Simulation summary

W substituting for Cu at the (211) twin boundary in θ-CuAl2, substituting for Cu 3.1 Å from the boundary plane, one solute atom per 0.74 nm² by DFT-r2SCAN (remark: not checked against measurements) -> segregation energy from a substitutional site in bulk CuAl2 (negative if bound) -0.24 eV
P on the Cu site at the metastable θ-CuAl₂(001) (Al-terminated)‖WC-type TaN(0001) (N-terminated) coincidence interface, solute occupying the most open Cu site, one per 1.08 nm², surface cells matched 3:15, rotated by 15°, TaN strained 0.1% and -3.7% by DFT-r2SCAN (remark: not checked against measurements; an idealized interface, with no sites tried inside the TaN; the clean interface may be only metastable; a lower structure may exist) -> segregation energy from a substitutional site in bulk CuAl2 (negative if bound) -0.72 eV